Calculations on free-standing 2H-MoTe$_{2}$ monolayer with an adsorbed Zr atom with dielectric-dependent range-separated hybrid r²SCAN yield a most stable charge with Fermi level in mid gap of 1 e, a highest stable charge of 2 e and a lowest stable charge of -1 e.
Calculations on Sc_Se defect in a free-standing 2H-WSe$_{2}$ monolayer with r²SCAN+rVV10 yield a most stable charge with Fermi level in mid gap of 0.00 e.